Simulation summary

GFN1-xTB (tight binding) gives trigonal MoSSe (P-3m1) (+1.6% equibiaxial strain in (0001), other strain components zero) (remark: doubtful: it relaxed to a cell whose proportions differ from the given one's by over 8%) a directional harmonic mean hole mass ⟨1/m_h*⟩⁻¹ of 1.336 m0, an energy difference ΔE with respect to the unstrained lattice of 5.126 meV per atom and an average in-plane stress (tensile positive) of 2.613 GPa.